Computed values

TiRu3Al2 (P-3m1)
functional: GGA-PBEsol
ρ: 8.305 g/cm³
average nearest-neighbor distance: 2.576 Å
lattice parameter along the a axis: 4.258 Å
cell length c: 5.158 Å
average distance from the Ti site to its 8 nearest neighbors: 2.608 Å

epsilon-TiH2
functional: GGA-PBEsol
ρ: 3.967 g/cm³
average nearest-neighbor distance: 1.895 Å
lattice parameter along the a axis: 3.173 Å
cell length c: 4.148 Å
average distance from the Ti site to its 8 nearest neighbors: 1.895 Å
experiment: density 3.9 g/cm³ (tetragonal), a = 4.44 Å (ε, face-centred tetragonal, face-centred tetragonal cell, cathodically formed hydride layer)

zinc-blende CdSe, +0.8% (001) biaxial strain
functional: GGA-PBEsol
ρ: 5.606 g/cm³
average nearest-neighbor distance: 2.641 Å
minimum first-shell coordination distance d_min of Cd: 2.641 Å
maximum distance from Cd to its first-shell neighbors: 2.641 Å
relative change in the (001) interplanar spacing: -1.171 %
experiment: unstrained CdSe (zincblende, F-43m): density 5.67 g/cm³

rock-salt InP
functional: GGA-PBEsol
ρ: 5.957 g/cm³
average nearest-neighbor distance: 2.729 Å
lattice parameter along the a axis: 5.458 Å
average distance from the P site to its 6 nearest neighbors: 2.729 Å
experiment: InP (sphalerite, F-43m): density 4791 kg/m³

LaZn (#221), -1% (110) biaxial strain
functional: GGA-PBEsol
ρ: 6.849 g/cm³
average nearest-neighbor distance: 3.163 Å
minimum first-shell coordination distance d_min of Zn: 3.163 Å
maximum distance from Zn to its first-shell neighbors: 3.198 Å
relative change in the (110) interplanar spacing: 0.634 %

Mg5Al3 (#38)
functional: GGA-PBEsol
ρ: 2.130 g/cm³
average nearest-neighbor distance: 2.983 Å
lattice parameter along the a axis: 4.989 Å
lattice constant b: 6.029 Å
cell length c: 10.50 Å
average bond length from Mg to its 12 closest atoms: 3.037 Å

Nb3Mo (Fm-3m)
functional: GGA-PBEsol
ρ: 9.258 g/cm³
average nearest-neighbor distance: 2.795 Å
lattice parameter along the a axis: 6.454 Å
average bond length from Mo to its 8 closest atoms: 2.795 Å
average bond length from Nb to its 8 closest atoms: 2.795 Å

ZrTaNb2N4 (P4mm)
functional: r²SCAN
ρ: 9.678 g/cm³
average nearest-neighbor distance: 2.215 Å
lattice parameter along the a axis: 3.114 Å
cell length c: 9.095 Å
average distance from the Zr site to its 6 nearest neighbors: 2.244 Å

HfZrC2 (P4/nmm), 2 + 2 superlattice
functional: GGA-PBEsol
ρ: 9.777 g/cm³
average nearest-neighbor distance: 2.305 Å
lattice parameter along the a axis: 3.279 Å
cell length c: 9.278 Å
average bond length from Zr to its 6 closest atoms: 2.325 Å
average bond length from Hf to its 6 closest atoms: 2.314 Å

B2 PdMg
functional: GGA-PBEsol
ρ: 6.979 g/cm³
average nearest-neighbor distance: 2.724 Å
lattice parameter along the a axis: 3.145 Å
average distance from the Mg site to its 8 nearest neighbors: 2.724 Å
experiment: a = 3.17 Å (B2)

face-centered cubic La, -2% (001) biaxial strain
functional: GGA-PBEsol
ρ: 7.116 g/cm³
average nearest-neighbor distance: 3.539 Å
minimum first-shell coordination distance d_min of La: 3.539 Å
maximum distance from La to its first-shell neighbors: 3.600 Å
relative change in the (001) interplanar spacing: 1.330 %
experiment: unstrained La (ccp, Fm-3m): density 6.19 g/cm³ (298 K)

TaWMoN3 (#156)
functional: GGA-PBEsol
ρ: 13.63 g/cm³
average nearest-neighbor distance: 2.174 Å
lattice parameter along the a axis: 2.878 Å
cell length c: 8.542 Å
average distance from the N site to its 6 nearest neighbors: 2.188 Å

rock-salt NaBr (#225), +2% uniaxial strain parallel to [001]
functional: r²SCAN
ρ: 3.233 g/cm³
average nearest-neighbor distance: 2.955 Å
minimum first-shell coordination distance d_min of Na: 2.955 Å
maximum distance from Na to its first-shell neighbors: 3.025 Å
average Poisson strain: -0.361 %
experiment: unstrained NaBr (Fm-3m): density 3.2 g/cm³ (single crystal, 293 K)

breithauptite (NiSb)
functional: GGA-PBEsol
ρ: 8.900 g/cm³
average nearest-neighbor distance: 2.564 Å
lattice parameter along the a axis: 3.915 Å
cell length c: 5.072 Å
average distance from the Sb site to its 6 nearest neighbors: 2.592 Å
experiment: density 8.75 g/cm³ (300 K), a = 3.91, c = 5.13 Å (NiAs type)

fcc Cu, +2.25% (001) biaxial strain
functional: GGA-PBEsol
ρ: 9.245 g/cm³
average nearest-neighbor distance: 2.505 Å
minimum first-shell coordination distance d_min of Cu: 2.505 Å
maximum distance from Cu to its first-shell neighbors: 2.576 Å
relative change in the (001) interplanar spacing: -3.439 %
experiment: unstrained Cu (fcc, Fm-3m): density 8.92 g/cm³ (298 K)

TiRuCN (P3m1)
functional: GGA-PBEsol
ρ: 7.405 g/cm³
average nearest-neighbor distance: 2.023 Å
lattice parameter along the a axis: 2.856 Å
cell length c: 5.555 Å
average distance from the Ru site to its 6 nearest neighbors: 2.181 Å